Simulation summary

At the r²SCAN+rVV10 level, monoclinic (P21/c) ZrO2 with Mn on 3.12% of the cation sites and compensating vacancies on 1.56% of the O sites (stress-free, one quasi-random Zr31MnO63 cell) shows an ECN of Mn of 5.7, a mean bond length at Mn sites of 2.164 angstrom, an ECN of Zr of 6.6, a mean bond length at Zr sites of 2.139 angstrom, an ECN of O of 3.4 and a mean bond length at O sites of 2.140 angstrom.
According to r²SCAN+rVV10, monoclinic (P21/c) Hf0.5Zr0.5O2 with Mn on 6.25% of the cation sites and compensating vacancies on 3.12% of the O sites (stress-free, one quasi-random Hf15Zr15Mn2O62 cell) has an ECN of Mn of 5.6, a mean bond length at Mn sites of 2.161 angstrom, an ECN of Hf of 6.6, a mean bond length at Hf sites of 2.122 angstrom, an ECN of Zr of 6.5 and a mean bond length at Zr sites of 2.132 angstrom.